Rh in place of one Ti atom 2.8 Å below the Si/Ti-terminated C54-TiSi2(131) surface, axes a < b < c by rev-vdW-DF2 => height of Rh above the clean surface's top atoms -3.00 Å, displacement of Rh from the lattice site 0.19 Å, distance from Rh to the nearest Si 2.49 Å, Bader charge of Rh -0.80 e, largest displacement of a host atom 0.37 Å
Rh in place of one Al atom 5.5 Å below the Al-terminated γ-TiAl(110) surface, indices of the four-atom cell by rev-vdW-DF2 => height of Rh above the clean surface's top atoms -5.57 Å, displacement of Rh from the lattice site 0.02 Å, distance from Rh to the nearest Al 2.73 Å, distance from Rh to the nearest Ti 2.81 Å, Bader charge of Rh -2.20 e, largest displacement of a host atom 0.10 Å
Rh_Ta in TaSi₂(101̄2) (Si-terminated, site depth 3.3 Å) by rev-vdW-DF2 => height of Rh above the clean surface's top atoms -3.49 Å, displacement of Rh from the lattice site 0.21 Å, distance from Rh to the nearest Si 2.48 Å, distance from Rh to the nearest Ta 3.10 Å, Bader charge of Rh -0.77 e, largest displacement of a host atom 0.30 Å